Relaxed structures from a DFT study of Sn on Ga's site at the As core of the 90° Shockley partial in GaAs (F-43m)

They can include metastable forms and reference structures, such as a clean host or a free molecule. Learned potentials proposed many of the starting structures, and made any amorphous part.

The defect in the dipole's cell (As288Ga287Sn, net moment 1 μB), relaxed in r2SCAN:
576
Lattice="19.6274 -19.6999 0.0151 21.968 19.6999 -0.0305 0 0 16.0337" pbc="T T T"
Ga 22.726 -15.995 0.009
As 15.685 -13.53 0.009
As 22.626 -13.538 0.007
Ga 18.008 -12.708 0.01
As 10.979 -10.253 0.019
As 17.971 -10.249 0.009
As 24.88 -10.234 0.002
Ga 20.292 -9.434 0.008
As 20.321 -6.978 0.011
As 27.201 -6.988 0.004
Ga 22.637 -6.156 0.008
Ga 29.504 -6.196 0.02
Ga 8.594 -6.111 0.016
Ga 15.703 -6.14 0.002
As 8.503 -3.657 0.016
As 15.827 -3.685 -0.002
As 22.748 -3.699 0.012
As 29.551 -3.745 0.013
Ga 3.811 -2.863 0.011
Ga 18.186 -2.872 0.006
Ga 25.063 -2.868 0.003
As 18.521 -0.428 0.006
As 25.388 -0.423 -0.008
Ga 1.112 0.417 0.017
Ga 20.839 0.417 -0.005
As 28.138 2.833 0.001
As 35.46 2.822 0.008
As 21.129 2.867 0.005
As 14.356 2.998 -0.007
Ga 16.638 3.747 0.004
Ga 23.455 3.705 0.012
Ga 37.77 3.713 -0.014
As 30.595 6.095 0.029
As 16.709 6.181 0.006
As 23.574 6.161 0.003
Ga 19.001 6.988 0
Ga 25.899 6.985 0.014
Ga 32.935 6.958 -0.001
As 12.132 9.412 -0.014
As 19.022 9.434 0
As 25.941 9.443 0
Ga 14.429 10.202 0.022
Ga 21.317 10.264 -0.007
Ga 28.264 10.272 0.015
As 21.281 12.719 -0.015
As 28.244 12.733 -0.008
Ga 16.689 13.458 -0.014
Ga 23.582 13.545 -0.016
As 23.476 16 -0.027
Ga 18.856 16.794 -0.024
As 3.452 -0.413 0.075
Ga 7.909 0.399 0.057
Ga 30.529 3.605 0.125
As 14.406 12.64 0.059
Ga 31.86 -3.028 0.191
Ga 13.883 0.617 0.272
As 32.409 -0.638 0.674
Ga 11.64 0.61 1.305
As 34.706 -0.619 1.726
Ga 12.178 -6.048 1.943
As 12.239 -3.567 1.853
As 28.737 -0.466 1.949
As 10.967 2.931 1.897
Ga 8.704 7.012 1.947
As 16.991 -16.816 2.008
Ga 19.294 -15.982 2.013
As 19.175 -13.531 2.011
As 26.047 -13.505 1.989
Ga 14.473 -12.742 2.013
Ga 21.481 -12.713 2.01
As 14.466 -10.261 2.008
As 21.442 -10.259 2.009
As 28.306 -10.258 1.991
Ga 30.616 -9.508 2.002
Ga 9.814 -9.385 2.028
Ga 16.803 -9.433 2.015
Ga 23.744 -9.431 2.01
As 30.605 -7.082 2.007
As 16.838 -6.966 2.021
As 23.769 -6.981 2.01
As 9.828 -6.895 2.014
Ga 19.175 -6.155 2.017
Ga 26.074 -6.171 2.005
As 5.026 -3.665 2.023
As 19.296 -3.696 2.025
As 26.161 -3.716 2.004
Ga 35.105 -3.035 1.993
Ga 21.631 -2.863 2.015
Ga 28.466 -2.926 2.014
Ga 14.682 -2.81 1.982
As 21.918 -0.412 2.018
Ga 17.493 0.407 2.039
Ga 24.253 0.427 1.983
Ga 39.296 0.431 1.97
As 4.24 2.873 1.997
As 17.71 2.864 2.009
As 24.614 2.873 2.008
Ga 34.151 3.575 2
Ga 20.01 3.695 2.013
Ga 26.985 3.68 2.018
Ga 6.494 3.755 1.96
Ga 13.209 3.819 1.971
As 27.076 6.147 2.011
As 34.099 6.075 1.99
As 13.268 6.237 2.002
As 20.124 6.151 2.006
Ga 29.424 6.947 2.04
Ga 15.573 6.979 2.01
Ga 22.429 6.988 2.008
As 15.582 9.414 2.021
As 22.469 9.446 2.001
As 29.46 9.434 2.011
Ga 17.87 10.236 2.006
Ga 24.78 10.277 2.003
As 17.835 12.682 2.001
As 24.76 12.736 1.993
Ga 20.118 13.52 1.992
Ga 27.076 13.576 1.999
As 20.013 15.973 1.977
Ga 22.29 16.816 1.976
As 21.975 19.273 1.984
Ga 32.891 -6.308 2.104
Ga 7.346 -2.789 2.062
As 15.204 -0.401 2.064
Ga 4.652 0.425 2.063
As 31.7 2.757 2.135
As 32.856 -3.877 2.214
As 7.034 -0.336 2.202
Ga 30.996 0.378 2.399
As 11.751 -0.361 3.634
Ga 35.707 0.409 3.848
Ga 11.191 -2.749 3.913
As 38.09 -0.43 3.902
Ga 27.636 0.393 3.925
Ga 9.857 3.802 3.926
As 9.846 6.233 3.943
As 20.446 -16.823 4.015
Ga 22.737 -15.993 4.02
As 15.679 -13.542 4.01
As 22.622 -13.543 4.014
Ga 18.004 -12.716 4.012
Ga 24.913 -12.721 4.009
As 10.98 -10.26 4.023
As 17.973 -10.259 4.013
As 24.867 -10.275 4.011
Ga 27.162 -9.478 4.001
Ga 13.305 -9.385 4.003
Ga 20.294 -9.44 4.013
As 20.328 -6.984 4.014
As 27.158 -7.045 4.009
As 13.322 -6.898 3.983
Ga 29.467 -6.336 4.011
Ga 22.642 -6.155 4.012
Ga 15.68 -6.109 4.023
Ga 8.672 -5.997 4.025
As 29.454 -3.921 4
As 36.242 -3.771 4.014
As 22.757 -3.7 4.012
As 15.773 -3.644 4.035
As 8.7 -3.491 4.029
Ga 3.787 -2.874 4.016
Ga 18.155 -2.852 4.027
Ga 25.072 -2.877 4.007
As 3.45 -0.42 4.017
As 25.331 -0.422 3.995
Ga 1.137 0.423 3.994
As 28.137 2.824 4.033
As 14.28 2.868 3.96
As 21.142 2.87 4.016
As 35.418 2.854 3.981
As 7.573 2.999 3.99
Ga 16.575 3.678 4.006
Ga 23.471 3.708 4.01
Ga 37.757 3.7 3.97
As 16.679 6.132 4.012
As 23.587 6.169 4.008
Ga 32.936 6.948 4.002
Ga 12.136 7.016 4.005
Ga 18.976 6.958 4.008
Ga 25.915 6.998 4.008
As 12.129 9.442 4.01
As 19.01 9.409 4.005
As 25.965 9.465 4.003
Ga 14.439 10.187 4.032
Ga 21.305 10.25 4.004
Ga 28.295 10.308 4.006
As 21.273 12.704 3.996
As 28.305 12.79 3.996
Ga 16.69 13.478 4.009
Ga 23.572 13.534 3.994
As 23.461 15.987 3.983
Ga 18.856 16.816 3.969
As 18.498 -0.408 4.092
Ga 14.049 0.395 4.051
Ga 20.838 0.42 4.051
Ga 30.556 3.607 4.122
As 30.592 6.096 4.064
As 14.426 12.615 4.065
Ga 31.668 -3.054 4.216
Ga 8.071 0.61 4.289
As 31.146 -0.648 4.726
Ga 10.308 0.601 5.33
As 28.862 -0.622 5.78
As 34.799 -0.48 5.894
Ga 39.257 0.418 5.919
As 10.938 2.923 5.908
As 16.966 -16.825 6.005
Ga 19.278 -15.995 6.015
As 19.165 -13.54 6.019
As 26.045 -13.503 6.027
Ga 14.513 -12.698 6.013
Ga 21.474 -12.721 6.02
As 21.434 -10.266 6.02
As 28.309 -10.259 6.005
As 14.487 -10.232 6.003
Ga 30.611 -9.484 6.031
Ga 9.815 -9.387 6.024
Ga 16.82 -9.421 6.015
Ga 23.737 -9.442 6.013
As 30.604 -7.055 6.039
As 16.856 -6.963 6.012
As 23.758 -6.992 6.018
As 9.827 -6.898 6.026
Ga 19.191 -6.152 6.018
Ga 26.064 -6.201 6.017
Ga 12.175 -6.05 6.007
As 26.13 -3.754 6.019
As 5.001 -3.696 6.012
As 19.317 -3.698 6.016
As 12.226 -3.564 6.006
Ga 28.432 -3.028 5.991
Ga 21.653 -2.866 6.02
Ga 35.084 -2.948 5.998
Ga 7.307 -2.809 6.013
As 21.979 -0.418 6.032
Ga 24.299 0.434 6.018
As 4.236 2.878 6.013
As 17.687 2.862 6.019
As 24.611 2.882 6.018
Ga 13.228 3.713 5.974
Ga 20.002 3.687 6.013
Ga 26.965 3.699 6.003
Ga 34.235 3.691 6.02
Ga 6.5 3.757 6.02
As 20.117 6.146 6.014
As 13.254 6.162 5.994
As 27.071 6.162 6.015
As 34.157 6.154 6.001
Ga 8.71 7.003 5.965
Ga 15.553 6.951 6.016
Ga 22.425 6.979 6.009
Ga 29.411 6.981 6.032
As 15.576 9.39 6.031
As 22.465 9.436 6.008
As 29.454 9.456 6.016
Ga 17.867 10.217 6.008
Ga 24.777 10.263 6.004
As 17.842 12.663 6.001
As 24.75 12.72 5.997
Ga 20.117 13.527 5.996
Ga 27.064 13.552 5.992
As 20.012 15.985 5.978
Ga 22.292 16.827 5.983
As 21.982 19.286 5.96
Ga 32.902 -6.302 6.076
As 32.875 -3.87 6.138
Ga 14.637 -2.781 6.061
As 6.753 -0.4 6.095
Ga 4.474 0.416 6.054
Ga 17.309 0.418 6.086
As 31.911 2.816 6.121
As 14.919 -0.331 6.205
Ga 32.561 0.423 6.391
As 10.198 -0.387 7.638
Ga 10.814 -2.773 7.913
Ga 27.9 0.4 7.938
Ga 35.936 0.377 7.868
Ga 9.871 3.772 7.928
As 20.434 -16.824 8.023
Ga 22.725 -15.995 8.026
As 15.686 -13.529 8.02
As 22.626 -13.538 8.024
Ga 18.009 -12.706 8.025
Ga 24.908 -12.677 8.018
As 10.983 -10.245 8.031
As 17.974 -10.247 8.024
As 24.88 -10.234 8.019
Ga 13.319 -9.41 8.011
Ga 20.295 -9.432 8.025
Ga 27.185 -9.435 8.009
As 20.328 -6.974 8.027
As 27.204 -6.988 8.022
As 13.356 -6.939 7.99
Ga 22.647 -6.151 8.026
Ga 29.509 -6.202 8.039
Ga 8.595 -6.111 8.031
Ga 15.706 -6.137 8.019
As 36.239 -3.799 7.982
As 8.503 -3.656 8.033
As 15.831 -3.683 8.016
As 22.769 -3.692 8.028
As 29.563 -3.746 8.034
Ga 3.811 -2.863 8.028
Ga 18.191 -2.869 8.024
Ga 25.092 -2.868 8.026
As 18.53 -0.425 8.026
As 25.505 -0.423 7.957
As 38.235 -0.438 7.955
Ga 1.111 0.417 8.034
Ga 20.851 0.418 8.016
As 28.179 2.849 7.982
As 35.46 2.823 7.994
As 7.629 2.88 8
As 21.132 2.868 8.02
As 14.355 3 8.011
Ga 30.57 3.633 8.045
Ga 16.636 3.75 8.022
Ga 23.459 3.707 8.014
Ga 37.77 3.713 7.992
As 30.603 6.115 8.027
As 9.84 6.206 7.965
As 16.707 6.183 8.025
As 23.575 6.163 8.018
Ga 12.136 6.981 7.996
Ga 18.999 6.991 8.018
Ga 25.901 6.983 8.014
Ga 32.943 6.969 8.001
As 12.131 9.412 8.008
As 19.021 9.436 8.018
As 25.942 9.442 8.014
Ga 14.432 10.191 8.033
Ga 21.316 10.266 8.01
Ga 28.264 10.273 8.016
As 21.28 12.72 8.003
As 28.244 12.734 8.006
Ga 16.69 13.458 7.997
Ga 23.581 13.547 8.001
As 23.475 16.001 7.99
Ga 18.857 16.796 7.983
As 3.451 -0.413 8.092
Ga 7.909 0.399 8.075
As 14.412 12.625 8.064
Ga 31.881 -3.043 8.196
Ga 13.88 0.619 8.292
As 32.456 -0.651 8.643
Ga 11.638 0.611 9.324
As 34.725 -0.628 9.737
As 12.24 -3.565 9.869
As 10.966 2.932 9.915
As 16.987 -16.817 10.02
Ga 19.292 -15.983 10.029
As 19.175 -13.531 10.027
As 26.046 -13.504 10.007
Ga 14.49 -12.733 10.027
Ga 21.481 -12.712 10.027
As 14.473 -10.254 10.023
As 21.444 -10.257 10.026
As 28.305 -10.255 10.01
Ga 30.612 -9.5 10.024
Ga 9.82 -9.38 10.038
Ga 16.81 -9.427 10.031
Ga 23.747 -9.428 10.027
As 30.602 -7.072 10.036
As 16.844 -6.961 10.037
As 23.776 -6.977 10.028
As 9.829 -6.891 10.03
Ga 19.182 -6.151 10.033
Ga 26.082 -6.166 10.026
Ga 12.181 -6.045 9.958
As 5.025 -3.666 10.04
As 19.308 -3.691 10.04
As 26.182 -3.709 10.031
Ga 35.121 -3.046 10.002
Ga 21.647 -2.86 10.029
Ga 14.684 -2.808 9.998
As 28.811 -0.466 10.009
As 21.974 -0.411 10.016
Ga 24.336 0.414 9.977
Ga 39.281 0.429 9.978
As 31.775 2.722 10.025
As 4.239 2.873 10.015
As 17.712 2.867 10.025
As 24.618 2.868 10.011
Ga 34.214 3.597 10.001
Ga 20.013 3.698 10.027
Ga 26.976 3.678 9.983
Ga 6.493 3.756 9.978
Ga 13.208 3.82 9.989
As 27.077 6.145 10.017
As 34.115 6.089 9.996
As 13.268 6.238 10.021
As 20.124 6.153 10.022
Ga 8.704 7.014 9.965
Ga 15.572 6.982 10.029
Ga 22.429 6.989 10.022
Ga 29.411 6.973 10.008
As 15.58 9.416 10.04
As 22.468 9.446 10.017
As 29.459 9.452 10.022
Ga 17.868 10.238 10.022
Ga 24.78 10.276 10.016
As 17.832 12.685 10.016
As 24.759 12.735 10.009
Ga 20.115 13.523 10.007
Ga 27.076 13.574 10.015
As 20.008 15.976 9.991
Ga 22.286 16.817 9.992
As 21.965 19.274 9.996
Ga 32.9 -6.331 10.107
Ga 28.496 -2.926 10.05
Ga 7.345 -2.789 10.079
As 15.205 -0.399 10.08
Ga 4.65 0.425 10.081
Ga 17.494 0.409 10.053
As 32.884 -3.912 10.201
As 7.032 -0.336 10.22
Ga 31.113 0.335 10.395
As 11.751 -0.361 11.652
Ga 11.191 -2.749 11.93
As 38.089 -0.432 11.92
Ga 35.703 0.396 11.874
Ga 9.856 3.804 11.943
As 20.443 -16.822 12.031
Ga 22.735 -15.992 12.037
As 15.682 -13.543 12.028
As 22.623 -13.541 12.031
Ga 18.007 -12.716 12.03
Ga 24.914 -12.716 12.026
As 17.975 -10.258 12.03
As 24.871 -10.269 12.029
As 10.988 -10.242 12.04
Ga 27.166 -9.464 12.02
Ga 13.317 -9.375 12.02
Ga 20.295 -9.44 12.03
As 20.33 -6.984 12.031
As 27.167 -7.029 12.032
As 13.327 -6.891 11.999
Ga 29.469 -6.286 12.038
Ga 22.644 -6.155 12.031
Ga 15.685 -6.105 12.039
Ga 8.672 -5.997 12.042
As 36.241 -3.774 12.035
As 22.762 -3.701 12.03
As 15.777 -3.641 12.049
As 8.699 -3.492 12.046
Ga 3.784 -2.875 12.032
Ga 25.078 -2.883 12.036
Ga 18.16 -2.85 12.039
As 3.445 -0.42 12.032
As 25.355 -0.433 12.018
Ga 27.691 0.302 12.044
Ga 1.129 0.422 12.008
Ga 20.86 0.417 12.046
As 35.426 2.846 12
As 14.281 2.868 11.976
As 21.147 2.869 12.026
As 7.573 2.999 12.007
Ga 16.576 3.681 12.022
Ga 23.476 3.704 12.024
Ga 37.765 3.698 11.989
As 16.679 6.135 12.03
As 9.845 6.235 11.961
As 23.589 6.165 12.021
Ga 12.135 7.019 12.022
Ga 18.977 6.959 12.025
Ga 25.913 6.995 12.021
Ga 32.991 6.974 12.018
As 12.128 9.445 12.028
As 19.009 9.412 12.022
As 25.964 9.463 12.016
Ga 21.304 10.251 12.021
Ga 28.292 10.309 12.024
As 21.27 12.706 12.012
As 28.305 12.79 12.013
Ga 16.687 13.477 12.026
Ga 23.57 13.534 12.01
As 23.457 15.988 11.999
Ga 18.854 16.814 11.988
As 29.491 -3.869 12.051
As 18.513 -0.407 12.097
Ga 14.049 0.395 12.066
As 28.006 2.785 12.055
As 30.599 6.224 12.077
Ga 14.438 10.192 12.053
As 14.422 12.619 12.087
Ga 31.743 -3.04 12.188
Sn 30.557 3.585 12.158
Ga 8.071 0.611 12.306
As 31.325 -0.667 12.606
Ga 10.308 0.601 13.346
Ga 39.254 0.415 13.941
As 10.939 2.924 13.924
As 16.964 -16.827 14.029
Ga 19.277 -15.996 14.034
As 19.165 -13.54 14.038
As 26.046 -13.501 14.044
Ga 14.52 -12.699 14.033
Ga 21.474 -12.72 14.037
As 21.436 -10.265 14.037
As 28.31 -10.256 14.022
As 14.487 -10.232 14.022
Ga 30.61 -9.475 14.047
Ga 9.819 -9.385 14.049
Ga 16.821 -9.422 14.032
Ga 23.738 -9.436 14.031
As 16.854 -6.964 14.028
As 23.762 -6.987 14.037
As 9.827 -6.897 14.044
Ga 19.189 -6.153 14.034
Ga 26.067 -6.181 14.037
Ga 12.176 -6.049 14.025
As 5 -3.697 14.028
As 19.312 -3.699 14.031
As 26.151 -3.737 14.046
As 12.227 -3.564 14.023
Ga 35.092 -2.956 14.029
Ga 21.647 -2.869 14.034
Ga 28.439 -2.918 14.024
Ga 7.306 -2.809 14.029
As 28.913 -0.533 13.959
As 34.855 -0.489 13.951
As 21.966 -0.421 14.041
Ga 24.283 0.423 14.033
As 4.235 2.878 14.029
As 17.69 2.861 14.032
As 24.596 2.876 14.041
Ga 13.229 3.713 13.989
Ga 20.006 3.684 14.027
Ga 34.281 3.691 14.049
Ga 6.5 3.759 14.036
As 20.119 6.144 14.028
As 13.255 6.162 14.009
As 27.062 6.169 14.036
As 34.161 6.152 14.029
Ga 8.71 7.006 13.982
Ga 15.553 6.955 14.035
Ga 22.428 6.976 14.026
As 22.466 9.434 14.023
As 29.452 9.467 14.041
Ga 17.866 10.218 14.026
Ga 24.777 10.261 14.022
As 17.839 12.664 14.02
As 24.749 12.718 14.013
Ga 20.115 13.528 14.014
Ga 27.064 13.55 14.011
As 20.008 15.986 13.999
Ga 22.289 16.826 14.001
As 21.98 19.286 13.978
As 30.604 -7.046 14.055
Ga 32.901 -6.286 14.101
Ga 14.639 -2.781 14.076
As 6.751 -0.4 14.11
Ga 4.472 0.416 14.069
Ga 17.316 0.417 14.093
Ga 26.938 3.712 14.079
Ga 29.393 6.997 14.099
As 15.574 9.396 14.053
As 32.874 -3.855 14.165
As 14.924 -0.332 14.217
As 31.97 2.77 14.275
Ga 32.598 0.349 14.389
As 10.198 -0.387 15.654
Ga 10.814 -2.773 15.93
Ga 27.749 0.383 15.929
Ga 35.959 0.385 15.916
Ga 9.872 3.772 15.944
As 20.434 -16.825 16.041
Ga 24.908 -12.677 16.035
Ga 13.315 -9.415 16.03
Ga 27.184 -9.434 16.025
As 13.353 -6.943 16.007
As 36.238 -3.801 16.016
As 38.249 -0.439 15.989
As 7.629 2.88 16.016
As 9.841 6.206 15.98
Ga 12.138 6.981 16.01
